compound & case & method & remark & initial-state Ga 2p binding-energy shift from the perfect crystal (one atom 2.1 Å from the defect's centre) [eV] & initial-state Ga 2p binding-energy shift from the perfect crystal (one atom 2.5 Å from the defect's centre) [eV] & initial-state Ga 2p binding-energy shift from the perfect crystal (one atom 2.6 Å from the defect's centre) [eV] & initial-state Ga 2p binding-energy shift from the perfect crystal (one atom 2.8 Å from the defect's centre) [eV] & initial-state Ga 2p binding-energy shift from the perfect crystal (one atom 3.3 Å from the defect's centre) [eV] & initial-state Ga 2p binding-energy shift from the perfect crystal (one atom 3.6 Å from the defect's centre) [eV] \\
\hline
monoclinic Ga2O3 & F_O–S_O pair, q = +1, 3-fold coordinated O site, host O–Ga bond lengths 1.84–1.94 Å & DFT-r2SCAN & such values missed their lab check, which had only other elements & 0.93 & 0.83 & 0.64 & 0.49 & 0.63 & 0.47 \\